With GGA-PBEsol, we obtain for the band of the Si-O stretch of O bonded to La and Si (the lower in wavenumber of 2 such; one mode per cell) at the reacting site after the step La-O-H* + Hf(NMe2)4 → La-O-Hf(NMe2)3* + HNMe2 (earlier: LaCp3 binds at O-H and loses Cp as CpH, then H2O replaces the grafted group's Cp with OH, releasing CpH (twice)) on (101)-oriented alpha-cristobalite SiO<sub>2</sub> with 4.9 Q3 Si-OH surface sites per nm² (cell area 1.6 nm²) (remark: not checked against measurements; another conformer than in r2SCAN+rVV10; other bonds also changed, which the equation doesn't show; the product may have lower forms; rough, from few k-points) an in-plane IR intensity per cell (x + y) of 340 km/mol. With GGA-PBEsol, we obtain for the band of the Si-H stretch of SiH bonded to three Si (the higher in wavenumber of 2 such; one mode per cell) at the reacting site after the step SiH3CH3(g) → SiH3* + CH3* (at two bonded surface atoms (bare Si and bare Si)) on otherwise H-covered Si(110) (1.3 nm² cell) (remark: not checked against measurements; the product may have lower forms) an infrared band strength per cell for out-of-plane polarisation of 6.5 km/mol. With GGA-PBEsol, we obtain for the band of the symmetric Hf-O stretch of O bonded to C and Hf (mixed with the motion of the slab's own bonds; one mode per cell) at the reacting site after the step O-H* + Hf(OMe)4 → O-Hf(OMe)3* + MeOH on OH-terminated α-Al<sub>2</sub>O<sub>3</sub>(0001) with 15.3 bridging OH nm⁻² (cell area 1.4 nm²) (remark: not checked against measurements; the product may have lower forms; less sure, as it couples to atoms that were held) an infrared band strength per cell for out-of-plane polarisation of 0.5 km/mol. With r²SCAN+rVV10, we obtain for the band of the umbrella of CH3 bonded to O (one mode per cell) at the reacting site before the step OMe* + H* → MeOH (earlier: MeOH dissociates at a bond to H) on clean (110) surface of molybdenum (cell area 1.1 nm²) (remark: not checked against measurements) an infrared band strength per cell for out-of-plane polarisation of 3.5 km/mol. Calculations on the band of the rock of CH3 bonded to C (mixed with the C-C stretch of CH3 bonded to C; the 3rd highest in wavenumber of 3 such; 2 modes per cell) at the reacting site after the step O-AlMe(OiPr)* + H2O → O-Al(OH)(OiPr)* + CH4 (earlier: AlMe2(OiPr) monomer binds at O-H and loses Me as CH4) on amorphous InGaZnO<sub>4</sub> surface model (OH coverage = 6.9 nm⁻²) (cell area 1.2 nm²) with GGA-PBEsol (remark: not checked against measurements; one small patch, and a learned potential made the glass; the product may have lower forms; rough, from few k-points) yield an in-plane IR intensity per cell (x + y) of 2.7 km/mol. Calculations on the band of the wag of NH2 bonded to Hf and Si (mixed with the twist of NH2 bonded to Hf and Si; the 2nd highest in wavenumber of 4 such; one mode per cell) at the reacting site after the step N-H* + HfBr4 → N-HfBr3* + HBr on β-phase Si<sub>3</sub>N<sub>4</sub> (0001) surface with areal densities of 6.0 NH<sub>2</sub>/nm² and 6.0 NH/nm² (cell area 1.5 nm²) with GGA-PBEsol (remark: not checked against measurements; the product may have lower forms; rough, from few k-points) yield an in-plane IR intensity per cell (x + y) of 320 km/mol. Calculations on the band of the C-C stretch of CH bonded to two C and two Ru (mixed with the Ru-C stretch of C bonded to two C and four Ru; bend of CH bonded to two C and two Ru; the lower in wavenumber of 2 such; one mode per cell) at the reacting site after the step RuCp2 → C10H9Ru* + H* (RuCp2 dissociates at a C-H bond of a ring) on clean (0001) surface of ruthenium (cell area 1.0 nm²) with r²SCAN+rVV10 (remark: not checked against measurements; the product may have lower forms) yield an infrared band strength per cell for out-of-plane polarisation of 0.5 km/mol. Calculations on the band of the Hf-N stretch of NH2 bonded to two Hf (one mode per cell) at the reacting site after the step N-H* + MoO2Cl2 → N-MoO2Cl* + HCl on aminated monoclinic HfO2(001), with 3.8 bridging NH2 and 3.8 bridging OH per nm² (1.1 nm² cell) with GGA-PBEsol (remark: not checked against measurements; the product may have lower forms; less sure, as it couples to atoms that were held) yield an infrared band strength per cell for out-of-plane polarisation of 0.6 km/mol.